Cs$_{\mathrm{Ba}}$ in BaGe$_6$ (space group P2$_1$/m) (substitution level 1/4) was studied in r2SCAN, where its energy of substitution equals 1.45 eV. Within HSE06+D3, SbH$_4$I (space group P4/nmm) is found to have a ρ$_{calc}$ of 3.942 g cm⁻³, an average nearest-neighbor distance ⟨d$_{NN}$⟩ of 1.873 angstrom, a lattice constant a of 6.563 angstrom, a c lattice constant of 4.942 angstrom and an average distance d$_{avg}$ from I to the 4 nearest atoms of 2.817 angstrom. Hf$_4$NiAl (space group I422) was studied in r2SCAN, where its DOS within ~0.4 eV of E$_F$ equals 1.045 states/eV per atom. The (100) surface plane of Co$_2$Pd$_6$Ni (space group Fmmm) (film thickness 5.7 Å) was studied in HSE06 (remark: doubtful: the cells may be in different spin or electronic states, so their differences needn't come from the stated change), where its magnetization M equals 0.82 μB/atom. Within PET-OMAD-S (machine-learned potential), beta-B$_3$Si is found to have a formation energy of -0.04 eV per atom. Within r2SCAN, a neutral Zn vacancy in Y5Zn2Bi (space group I4/mcm) (32-atom cell, from the pure elements) is found to have a defect formation energy of 1.85 eV. Within HSE06, Y$_2$MnZrS$_6$ (space group R3) is found to have a calculated largest spacing between adjacent energy levels near the Fermi level of 2.557 eV, a calculated highest occupied to lowest unoccupied eigenvalue gap of 2.557 eV and a maximum local spin moment of 4.499 μB. The (010) surface plane of SrRh$_2$Ga$_2$ (space group Fddd) (film thickness 10.5 Å) was studied in r2SCAN, where its workfunction equals 3.93 eV.